Simulation summary

Formula	Case	Theory	Remark	Reaction barrier referenced to the separately adsorbed reactants [eV]
elementary step W(CH3)6(ads) + H(ads) → W(CH3)5(ads) + CH4(ads) on tetragonal WSi2(112) (Si termination) precovered with 7.2 H nm⁻²	in-plane cell area 1.24 nm²	optB88-vdW//rev-vdW-DF2	the same calculation in rev-vdW-DF2 missed its lab check on clean surfaces' barriers; the layer rearranges into a higher form than its reference, and a lower one may exist	0.54